First-principles data

r2SCAN on r2SCAN+rVV10 geometries run on hydroxyl-terminated bixbyite In2O3(111) with 3.4 bridging OH groups per square nanometer, N atom (in C6H18HfN3; bonded to 2 C and Hf; accepting an H bond from O; one of 3 alike) of the adsorbed product of the step O-H* + Hf(NMe2)4 → O-Hf(NMe2)3* + HNMe2, adsorbate coverage of 0.56 per nm² (remark: the product may have lower forms) finished: Q_Bader of N (ground state) = -1.29 e, Bader charge of N with the core hole (hole charge included) = -1.21 e, Bader electron gain ΔN of the adsorbate in response to core ionization (overestimates the transferred charge) = 0.19, full span of initial-state N 1s XPS shifts within the set of like atoms (highest − lowest) = 0.12 eV